Calculated properties

According to r²SCAN with spin-orbit coupling in second variation, CrPoI in F-43m has a r2SCAN orbital moment on the atom with the largest magnetic moment of 0.064 μB.
According to r²SCAN with spin-orbit coupling in second variation, NiSe in P4/nmm has a r2SCAN orbital moment on the atom with the largest magnetic moment of 0.037 μB.
At the r²SCAN with spin-orbit coupling in second variation level, FeGa in P4/mmm, No. 123 shows a r2SCAN orbital moment on the atom with the largest magnetic moment of 0.057 μB.
According to r²SCAN with spin-orbit coupling in second variation, Fe6Si2B in P-62m has a r2SCAN orbital moment on the atom with the largest magnetic moment of 0.043 μB.
At the r²SCAN with spin-orbit coupling in second variation level, Cr$_{3}$PoTe$_{3}$ in Cm, No. 8 shows a r2SCAN orbital moment on the atom with the largest magnetic moment of 0.019 μB.
According to r²SCAN with spin-orbit coupling in second variation, Hf$_{3}$TaFe$_{8}$ in P3m1, No. 156 has a r2SCAN orbital moment on the atom with the largest magnetic moment of 0.041 μB.
According to r²SCAN with spin-orbit coupling in second variation, WFe in Cmmm has a r2SCAN orbital moment on the atom with the largest magnetic moment of 0.058 μB.
According to r²SCAN with spin-orbit coupling in second variation, Ta$_{4}$Mn$_{5}$CoAl$_{2}$ in P$\bar{4}$m2, No. 115 has a r2SCAN orbital moment on the atom with the largest magnetic moment of -0.006 μB.